Computed values

Hf4CuZn3 (P4/mmm), (110) face, 9.1 Å thick film | DFT (PBEsol) | DOS within ~0.2 eV of EF: 1.026 states/eV per atom
ScHfIrCo (F-43m) | r2SCAN meta-GGA | net spin moment: 0.26 μB per atom
Co7Cu3 (Amm2) | optPBE-vdW (remark: doubtful: it includes the strain energy of another functional's geometry) | ΔEf: 0.10 eV atom⁻¹
alpha-Ti, substitutional Cu impurity (Cu(Ti)), 1/36 substitution | r2SCAN meta-GGA | substitution energy E_sub: 0.21 eV
CuGeO3 (P2_1/c), (010) face, 10.1 Å thick film | DFT (PBEsol) (remark: doubtful) | work function φ: 6.37 eV
TlCl (Fm-3m), Mg substituting for Tl, 1 in 16 | RS-DDH | calculated E_LUMO − E_HOMO: 0.000 eV
WMoSSe3, sheet | DFT (PBEsol) (remark: doubtful) | ionization potential (IP): 5.54 eV
In3GaP2Sb2 (R3m), substitutional Si on the Ga site (Si(Ga)), 1/4 substitution | r2SCAN meta-GGA | lattice parameter a: 4.344 Å | c: 42.37 Å | average of the 4 shortest interatomic distances from the doping site: 2.556 Å | relative change in volume per atom: 0.398 %